one Cr atom on free-standing pristine monolayer h-BN was studied in HSE06+rVV10 on r²SCAN+rVV10 geometries (remark: not checked against measurements; assumes that the spin changes freely), where its barrier to pass through the sheet from where it lands equals 6.55 eV.

gaseous ReOCl (name: chlorooxorhenium) was studied in ωB97M-V//ωB97X-D3(BJ), where its electronic energy of the quintet relative to the triplet equals 0.43 eV.

Within PBEsol (partly with r²SCAN force constants) + T-matrix and Boltzmann transport, a substitutional erbium impurity at the silicon site in 4H-silicon carbide (4H, Si(k) site, q = -1, free-carrier scattering neglected, directionally averaged) (remark: the same calculation in r2SCAN missed its lab check on dopants that give free carriers; the defect's scattering is probably a little low; rough, as it's largely extrapolated to long waves; from a small supercell, whose images affect the defect strongly) is found to have a lattice thermal conductivity at 300 K (1e21 defects/cm³) of 34.9 W/(m K).

gaseous NCO⁻ (singlet, anion of: the neutral radical of the isocyanato ligand) was studied in ωB97X-D3(BJ), where its Hirshfeld charge on the N atom equals -0.57 e, its Hirshfeld charge on the C atom equals 0.00 e and its Hirshfeld charge on the O atom equals -0.43 e.

The (111) intrinsic stacking fault in indium phosphide (InP) in F4̄3m was studied in LDA on r²SCAN geometries, where its step in an electron's potential energy across the fault (going towards the cation face) equals 0.017 eV.

interstitial O in amorphous In-Ga-Zn oxide (In:Ga:Zn = 4:1:1) (at a site where it rests at charge 0 as a peroxide ion, with O bonded to In at 2.12 Å, In at 2.29 Å, and O bonded to Ga at 2.07 Å, In at 2.17 Å, In at 2.49 Å) was studied in HSE06 (remark: a learned potential made the glass; not checked against measurements, and a related check on crystals missed; a single hole may be bound too weakly; one site in one model; includes a lasting rearrangement of the glass), where its transition level below conduction band (-1/-2) equals 1.11 eV and its transition level above valence band (-1/-2) equals 1.12 eV.

monoclinic ZrO₂, space group P21/c, doped with aluminum (18.8% of cation sites) and containing 4.69% compensating oxygen vacancies (cell and ions relaxed to zero stress, single Zr₂₆Al₆O₆₁ SQS cell) was studied in HSE06 on r²SCAN+rVV10 geometries (remark: not checked against measurements), where its theoretical band gap (counting any defect levels) equals 5.20 eV.

Within rev-vdW-DF2, the reaction MoOCl4* → MoOCl3* + Cl* on Mo(110) precovered with 23.2 B per nm² (1.12 nm² cell) (remark: this method missed its lab check on clean surfaces' barriers) is found to have a reverse activation barrier from the separately adsorbed products of 2.27 eV and an energy of the transition state relative to the gas-phase reactant of -1.80 eV.

initially bare a-HfO₂ with 10.0 HBr adsorbed per nm² (surface unit cell of 1.20 nm²) was studied in HSE06//r²SCAN+rVV10 (remark: a rebuilt layer, which a real surface needn't reach; one patch of a glass that a learned potential made), where its highest occupied level of the slab's upper half (relative to vacuum) equals -7.84 eV and its lowest unoccupied level of the slab's upper half (relative to vacuum) equals -3.43 eV.

Within PBE0-D3(BJ)//ωB97X-D3(BJ), the gas-phase dissociative electron attachment e⁻ + TaBr2 → TaBr + Br⁻ (remark: not checked against measurements; includes a large, rough spin-orbit shift; a ground state's spin is unsure) is found to have a thermochemical threshold energy at 0 K of 1.39 eV.

The reaction Hf* + F* + Al(CH3)3(g) → Hf(CH3)* + AlF(CH3)2(g) at a top Hf atom (originally bonded to 6 F) on a-HfOF₂ (surface unit cell of 1.39 nm²) was studied in rev-vdW-DF2//r²SCAN+rVV10 (remark: not checked against measurements; one site of one small amorphous model), where its reaction energy of the ligand's uptake equals 0.24 eV.

An O atom (of a hydroxyl; neighbours In at 2.10 Å (which has 5 O), Ga at 2.22 Å (5 O), In at 2.28 Å (7 O); H at 1.011 Å; 1.01 Å from the defect) at interstitial H (charge -1; as a hydroxyl; nearest metals In at 2.4 Å, Zn at 2.5 Å, Ga at 2.6 Å, Zn at 2.9 Å and In at 3.0 Å) in amorphous InGaZnO4 was studied in r²SCAN ΔSCF (remark: a learned potential made the glass; the structure isn't a minimum in HSE06; it may ionize in a larger cell; metals trap two of the electrons, and in HSE06 such forms are almost never as stable as charge +1; without the cell's charged background, about 0.2 eV higher per unit of positive charge), where its core-level O 1s binding-energy shift (relative to its element's mean in the defect-free film) equals 0.52 eV.

iPrOH adsorbed on a free monolayer of MoS2 (coverage 0.72 per nm², intact) was studied in rev-vdW-DF2//r²SCAN+rVV10 (remark: not checked against measurements), where its adsorption energy (negative if bound) equals -0.32 eV.

Vacancy-mediated cobalt diffusion in tantalum diboride (TaB₂) in P6/mmm (substitutional on the Ta site, paired with V_Ta) was studied in optB86b-vdW on r²SCAN geometries (remark: the same calculation in r2SCAN missed its lab check; an upper bound), where its activation energy of diffusion at a fixed vacancy concentration equals 4.72 eV.

Within rev-vdW-DF2//r²SCAN+rVV10, the removal of one surface atom as AgCl(g) on initially bare Ag(111), after adsorbing 6.9 Cl per nm² (0.86 nm² cell) (remark: not checked against measurements; an upper bound) is found to have a removal energy (at the easiest site found, with any ligands taken from the surface) of 2.28 eV.

Within rev-vdW-DF2, the surface reaction Ni(PF₃)₃_ads → Ni(PF₃)₂_ads + PF₃_ads at the Ni/Si-terminated (111) surface of NiSi (remark: this method puts whole depositions too far uphill) is found to have a reaction energy (each species adsorbed separately) of -0.60 eV.